First-principles data

Task: estimate the r2SCAN result for LuAuO$_2$ in #194.
Answer: m$_h$* (harmonic average over directions) 0.709 mₑ

Q: What does r²SCAN+D3(BJ)-ATM give for Ga in #63?
A: The calculated E$_g$ is 0.00 eV.
In experiments on Ga (phase not stated), the band gap is 0 eV (a metal, no gap).

Task: estimate the r2SCAN result for TaGe2 in Fddd.
Answer: minimum optical phonon frequency ω$_{min}$ at the Γ point (imaginary modes negative) 101.0 cm-1

Task: estimate the r2SCAN result for Ag$_3$InGa$_2$O$_6$ in #12.
Answer: highest zone-center phonon frequency of the computed cell 652.6 cm-1 and mixing energy relative to AgInO$_2$ and AgGaO$_2$ in the R$\bar{3}$m structure 14.71 meV atom⁻¹